- NaIrO3 (#167): DFT (r2SCAN) calculated density 8.10 g/cm^3, energy relative to the most stable decomposition products 77 meV per atom, cohesive energy 4.46 eV per atom, DOS at the Fermi level 0.70 per eV per atom
- mercuric molybdate (#88): r²SCAN+D4 calculated density 7.76 g/cm^3, energy relative to the most stable decomposition products 29 meV per atom
- K3CdAsTe (#26): DFT (r2SCAN) calculated density 3.48 g/cm^3, energy relative to the most stable decomposition products 101 meV per atom, cohesive energy 2.25 eV per atom
- Y2PtSe2 (#164): DFT (r2SCAN) calculated density 6.10 g/cm^3, energy relative to the most stable decomposition products 356 meV per atom, cohesive energy 5.33 eV per atom
- ZnHfN2 (P3m1): DFT (r2SCAN) calculated density 9.37 g/cm^3, energy relative to the most stable decomposition products -69 meV per atom, cohesive energy 5.53 eV per atom
- RbSrCo2O4 (#82): r²SCAN+U calculated density 4.96 g/cm^3, energy relative to the most stable decomposition products 81 meV per atom
- Sr3NiO4 (Immm): r²SCAN+U+rVV10 calculated density 5.44 g/cm^3, energy relative to the most stable decomposition products 72 meV per atom
- Zr2TiTe (I-4): DFT (r2SCAN) calculated density 6.88 g/cm^3, energy relative to the most stable decomposition products 81 meV per atom, cohesive energy 5.06 eV per atom, DOS at the Fermi level 0.75 per eV per atom